DFT results

[DFT (r2SCAN)] SiO2 (space group P42/mnm), rutile-type structure, in tension along [001], other stresses relaxed: separation of the silicon–oxygen neighbours most extended by the load at 0% applied tensile strain = 1.760 angstrom, separation of the silicon–oxygen neighbours most extended by the load at 1% applied tensile strain = 1.769 angstrom, separation of the silicon–oxygen neighbours most extended by the load at 2.5% applied tensile strain = 1.783 angstrom, separation of the silicon–oxygen neighbours most extended by the load at 5% applied tensile strain = 1.808 angstrom, separation of the silicon–oxygen neighbours most extended by the load at 7.5% applied tensile strain = 1.832 angstrom, separation of the silicon–oxygen neighbours most extended by the load at 10% applied tensile strain = 1.858 angstrom